Simulation summary

HSE06 on r2SCAN geometries predicts that an O atom (neighbours Ga at 1.80 Å (which has 4 O), Ga at 1.92 Å (4 O), In at 2.24 Å (4 O); 1.96 Å from the defect) at an O vacancy (charge +1; the missing O was bonded to 1 In and 2 Ga; nearest metals In at 1.7 Å, Ga at 1.8 Å, Ga at 2.3 Å, Ga at 3.2 Å and Ga at 3.6 Å) in amorphous InGaZnO4 of low density (4.75 g/cm³) (remark: a learned potential made the glass; this form is never the stable one in HSE06) has an integrated s spin density within the atom's PAW sphere of 0.006 electrons and a p-projected spin density integrated over the atomic PAW sphere of 0.041 electrons.